Simulation summary

We ran r2SCAN on brittle cleavage parallel to the (101) crystallographic plane of RuO2 (P42/mnm, No. 136) (rutile form, two oxygen-terminated surfaces, layer spacing at the cut 0.99 Å before cleavage) (remark: alternating moments, which are left out, would lower it) and found that its rigid-body separation energy E_sep at a crack opening of 0.15 Å is 0.241 J/m^2, its rigid-body separation energy E_sep at a crack opening of 0.3 Å is 0.749 J/m^2, its rigid-body separation energy E_sep at a crack opening of 0.37 Å is 1.015 J/m^2, its rigid-body separation energy E_sep at a crack opening of 0.45 Å is 1.318 J/m^2, its rigid-body separation energy E_sep at a crack opening of 0.6 Å is 1.846 J/m^2 and its rigid-body separation energy E_sep at a crack opening of 0.8 Å is 2.425 J/m^2.

When Ta-site Be in amorphous TaB2 (averaged over the different sites) is calculated with r2SCAN (remark: not checked against measurements; a learned potential made the glass; some hops differ from the host atom's; only 2 sites gave a value; sites were chosen for an easy hop of the host's atom), the Eb(solute–V_Ta), neighbouring pair, positive for attraction is -0.23 eV.

We ran r2SCAN molecular dynamics on the recoil ejection of CuH from the surface of initially bare Cu(111), then modified (added H: 6.1 per nm²) (kick along the outward normal to the group CuH as a whole with ligands that it shared with its neighbours, which has 9 Cu-Cu, 1 Cu-H and 2 H-Cu bonds to the surface and whose Cu lies 0.94 Å below the highest atom, 0.66 nm² cell at 0 K) (remark: not checked against measurements) and found that its estimated final outward KE of ejected Cu following a recoil of 5.365 eV is 0.04 eV, its estimated final outward KE of ejected Cu following a recoil of 5.66 eV is 0.29 eV, its estimated kinetic energy of outward center-of-mass motion of escaped CuH for a recoil of 5.971 eV is 0.46 eV and its estimated kinetic energy of outward center-of-mass motion of escaped CuH for a recoil of 7.308 eV is 1.75 eV.

We ran HSE06 on a Hf–Sc defect pair (Hf_Al–Sc_Al) in AlN (charge -1, spin 1, about Cs symmetry, nucleus: Al with 4 N at 1.87 to 1.92 Å, 4.63 Å from the atom with the most spin) (remark: the sign means little, as η is near 1) and found that its ²⁷Al quadrupolar coupling constant is -1.64 MHz and its asymmetry parameter η is 0.97.

We ran r2SCAN on an O atom (bonded to 1 In, 1 Ga and 1 Zn; 2.92 Å from the defect) at an O vacancy (charge +2; the missing O was bonded to 1 Ga and 3 Zn; nearest metals Ga at 1.8 Å, Zn at 2.0 Å, Zn at 2.3 Å, Zn at 2.5 Å and Ga at 2.9 Å) in amorphous In-Ga-Zn oxide (In:Ga:Zn = 1:1:4) (remark: such values missed their lab check; a learned potential made the glass) and found that its electric quadrupole coupling constant C_Q of the O-17 nucleus is 5.09 MHz and its electric field gradient asymmetry parameter is 0.19.

We ran DD-RSH-CAM + a hydrogenic model with r2SCAN's band mass on Zn substituting for In in InAl3As4 (P-43m, No. 215) (alloy with ordered site occupancies) (remark: this method missed its lab check) and found that its acceptor level (−/0) above Ev is 0.09 eV and its acceptor level (−/0) below Ec is 2.17 eV.

When a Ge monovacancy in tetragonal GeO2 (total magnetic moment 2 μB for q = 0 and 1 μB for q = -1) is calculated with HSE06 + one-dimensional multiphonon theory (remark: the same atoms are lower as another defect; such values missed their lab check badly, and real capture can be far faster), the σn (direct multiphonon, 300 K, q = 0) is 2.3e-19 cm², the σn (direct multiphonon, 150 K, q = 0) is 2e-19 cm², the σn (direct multiphonon, 450 K, q = 0) is 2.9e-19 cm², the direct multiphonon electron capture coefficient at 300 K for the defect in charge state 0 is 5.2e-12 cm³/s and the Eσ for electron capture near 300 K, initial charge state q = 0 is 0.01 eV.

We ran r2SCAN on r2SCAN+rVV10 geometries on a free-standing (100) slab of polar orthorhombic (Pca21) Hf0.5Zr0.5O2 with 6 cation layers (polar axis c, Hf and Zr in alternate planes, 1×2 cell, bare, doped with 1 Ce for Hf per 51 Å² cell, dopants in the second cation layer at the face with the lower vacuum level before doping) (remark: the same calculation in r2SCAN+rVV10 missed its lab check) and found that its E_seg of Ce from mid-film, negative = favorable is -0.065 eV per Ce.

We ran PBEsol on the band of the Hf-O stretch of OH bonded to two Hf (the higher in wavenumber of 2 such; 2 modes per cell) at the reacting site after the step O-HfCl3* + H2O → O-HfCl2(OH)* + HCl (earlier: HfCl4 binds at O-H and loses Cl as HCl) on amorphous HfO2 with 6.7 OH/nm² (lateral cell size 1.2 nm²) (remark: not checked against measurements; one small patch, and a learned potential made the glass; the product may have lower forms; less sure, as it couples to atoms that were held; rough, from few k-points) and found that its IIR per cell (in-plane, x + y) is 180 km/mol.

We ran rev-vdW-DF2 on SiH3(ads) on Cl-precovered Ru(0001) with an Cl areal density of 5.9 × 10^14 cm⁻² (simulation cell of 1.02 nm² in the surface plane) (remark: this method missed its lab check on clean surfaces) and found that its formation energy referenced to gas-phase SiH4 and H2 is -1.75 eV and its shift in adsorption energy vs. the clean surface (positive if weaker) is 0.85 eV.

We ran rev-vdW-DF2 on the reaction cyclo[C(CH3)(Si)CHCHCHCH]* → (MeCp)* + Si* on Sc/Si-terminated ScSi(010) (axes c < a < b) (remark: this method missed its lab check) and found that its forward activation barrier from the adsorbed reactant is 0.17 eV.

We ran RPBE on r2SCAN geometries on Cr substituting for Al in RuAl (Pm-3m, No. 221) (chemical potentials bounded by the elemental phases or spontaneous vacancy formation, competing compounds not considered) (remark: not checked against measurements) and found that its Cr impurity formation energy in the Ru-rich limit, referenced to bulk Cr is -0.11 eV and its Cr impurity formation energy in the Al-rich limit, referenced to bulk Cr is 1.16 eV.

We ran r2SCAN+rVV10 on rescaled r2SCAN geometries on F bound to the N vacancy in Ti2CN (I41/amd, No. 141) (remark: not checked against measurements; the lowest interstitial has a host atom off its site, which may take a high barrier to reach; in the undisturbed crystal it would dissolve less, bind to vacancies much more strongly and perhaps move faster) and found that its log10 of the vacancy concentration per host atom required to trap 50% of the F at 100 °C is -70.5, its log10 of the vacancy concentration per host atom required to trap 50% of the F at 400 °C is -39.1 and its log10 of the vacancy concentration per host atom required to trap 50% of the F at 800 °C is -24.5.

When substitutionally Zr-doped Zn2SnO4 (P4122) (12.5% of Zn sites, 3.1×10²¹ cm⁻³) (neutral impurity under periodic boundary conditions, site surrounded by 4 O, site-symmetry group 1, cell held at the undoped r2SCAN lattice, without spin-orbit coupling) is calculated with HSE06 on r2SCAN geometries (remark: not checked against measurements; the host is distorted throughout the cell; another form is close in energy, and other methods may prefer it), the valence band edge shift due to doping (lowest split component) is -0.179 eV, the spectral weight of the lowest sublevel of the split valence band edge is 12 %, the doping shift ΔEv of the second-lowest-energy component of the split VB edge is -0.115 eV, the spectral weight carried by the second-lowest component of the split valence band maximum is 12 %, the shift on doping of the third-lowest level of the split valence band edge is -0.048 eV and the spectral weight of the third-lowest level into which the valence band edge splits is 29 %.

We ran r2SCAN on Se diffusion in bulk Rh (remark: this method missed its lab check) and found that its activation enthalpy of diffusion, including any defect formation enthalpy is 2.62 eV.

When MoBr(ads) on Br-precovered Mo(110) with an Br areal density of 6.2 × 10^14 cm⁻² (simulation cell of 1.12 nm² in the surface plane) is calculated with optB88-vdW//rev-vdW-DF2 (remark: the same calculation in rev-vdW-DF2 missed its lab check on clean surfaces; an adsorbed state may be short-lived), the formation energy relative to Mo(s), HBr(g) and H2(g) is -0.27 eV and the shift in adsorption energy vs. the clean surface (positive if weaker) is 0.81 eV.